Computed values

| Formula | Space group | Method | Remark | E_mix (ref. ScNbO4 and YNbO4, both P2/c) [meV atom⁻¹] |
|---|---|---|---|---|
| YScNb2O8 | P2, no. 3 | HSE06 hybrid DFT | doubtful: the cell and its end members may not have kept one structure | 23.61 |